First-principles data

According to rMS-RPBEl, Cl_N (site 1 of 3) in ZrHfCN (space group #156) (1-in-9 replacement) (remark: doubtful: it includes the strain energy of another functional's geometry) has a substitution energy of 3.8 eV.
According to PBEsol, P_S in InPd2S3 (space group #164) (1-in-18 replacement) has a substitution energy of 0.3 eV.
According to r2SCAN+D3(BJ), O_S in SiSSe (space group #2) (1-in-12 replacement) has a substitution energy of -2.4 eV.
At the r2SCAN+SOC level, Al_As in Pd5PtAs (space group #123) (1-in-4 replacement) (remark: doubtful: it includes the strain energy of another functional's geometry) shows a substitution energy of -0.8 eV.
According to PET-OMat-S (machine-learned potential), Zr_Ta (6-fold site) in Ta3C2 (space group #166) (1-in-21 replacement) has a substitution energy of -0.5 eV.
According to SevenNet-l3i5 (machine-learned potential), Ni_Co in CoLa (space group #166) (1-in-14 replacement) has a substitution energy of -0.1 eV.
According to r2SCAN+SOC, Te_S (site 2 of 2) in ordered Cd0.5Hg0.5S (space group #26) (1-in-16 replacement) (remark: doubtful: it includes the strain energy of another functional's geometry) has a substitution energy of 0.5 eV.
At the r²SCAN level, S_P (9-fold site) in Co6MgP4 (space group #187) (1-in-12 replacement) shows a substitution energy of 1.4 eV.
At the MS1 level, N_O (4-fold site) in Ta3Ba2NaO9 (space group #164) (1-in-18 replacement) (remark: doubtful: it includes the strain energy of another functional's geometry) shows a substitution energy of 2.5 eV.
According to HSE06, Ga_Nb in D022 Pd3Nb (1-in-9 replacement) has a substitution energy of -0.2 eV.
According to SevenNet-0 (machine-learned potential), Mg substituting for Al in A15 Nb3Al (space group Pm-3n) (1 in 16) has a substitution energy of 2.0 eV.
According to r²SCAN, Ga_Zn (site 4 of 6) in ordered Mg0.25Zn0.75S0.5Se0.5 (space group #156) (1-in-18 replacement) (remark: doubtful) has a substitution energy of 1.7 eV.
According to PET-OMat-S (machine-learned potential), Li_C in SiC2N4 (space group #224) (1-in-16 replacement) has a substitution energy of 4.5 eV.
According to PET-OMat-S (machine-learned potential), Cu substituting for Pt in IrCo2Pt (space group P4/nmm) (1 in 8) has a substitution energy of 0.2 eV.
At the MACE-MPA-0 (machine-learned potential) level, Te substituting for Br in a sheet of NbS2Br2 (1 in 12) shows a substitution energy of 1.5 eV.
According to r2SCAN+rVV10, Al_Co in GaCoV2 (space group #123) (1-in-8 replacement) (remark: doubtful: it includes the strain energy of another functional's geometry) has a substitution energy of -2.0 eV.